r2SCAN meta-GGA predicts that the (11-20) surface of Ti3Se4 in P63/m (ending in half a plane of Se over Ti) has a moment within spheres of topmost atoms (Ti) of 0.63 μB.
DD-RSH-CAM predicts that a Si substitutional on Al in magnesium aluminum oxide spinel in Fd-3m (remark: further charges may be stable) has a transition level above valence band (+1/-1) of 8.46 eV and a transition level below conduction band (+1/-1) of 0.84 eV.
HSE06 hybrid DFT gives NaB3H8 in Pmmn a calculated layer band gap of 6.99 eV.
r2SCAN with HSE06 band edges predicts that a Hf-site vacancy in HfSnSi2O7 in C2 (in the growth limit that most favours this defect) (remark: further charges may be stable) has a formation energy with Fermi level in mid gap of 1.58 eV.
r2SCAN meta-GGA gives a random solid solution of ZnO0.967S0.033 in P63mc an energy of formation of -1.60 eV/atom.
r2SCAN+rVV10 with HSE06 band edges predicts that a Mg substitutional on Ga in Ga5As3Se3 in Pmm2 (at (0, 0.34, 0.01), Wyckoff 2g, synthesis conditions most conducive to this defect) (remark: further charges may be stable) has a formation energy with Fermi level at valence band top (charge +1) of 0.99 eV, a formation energy with Fermi level at valence band top (charge 0) of 0.88 eV and a formation energy with Fermi level at valence band top (charge -1) of 1.42 eV.
r2SCAN meta-GGA gives the (101) surface of Nd3ReO7 in Cmcm (ending in half a plane of O over O and O) a surface energy of 0.99 J/m2.
r2SCAN meta-GGA gives the (001) facet of scandium niobium iridium antimonide ScNbIr2Sb2 in Pmn21 (terminated by half a plane of Ir, with ScSb beneath, from the bulk band edges) an electron affinity of 3.50 eV.
r2SCAN+rVV10 gives TbHoO2Br2 in P4mm an energy of formation of -3.31 eV/atom.
r2SCAN with HSE06 band edges predicts that a H interstitial defect in sodium erbium oxide NaErO2 in C2/c (in the growth limit that most favours this defect) has a formation energy with Fermi level at valence band top (charge +1) of -1.68 eV, a formation energy with Fermi level at valence band top (charge 0) of 3.34 eV and a formation energy with Fermi level at valence band top (charge -1) of 6.39 eV.
r2SCAN meta-GGA predicts that C on As's site next to S on As's site in zinc-blende GaAs in F-43m has a lowest energy found relative to the nearest pair (charge 0, 5.67 Å apart) of 0.07 eV.
r2SCAN meta-GGA gives Cu2B2SeS3(20-1) in C2 (Cu-terminated, with S beneath, from the bulk band edges) an ionization energy of 4.77 eV.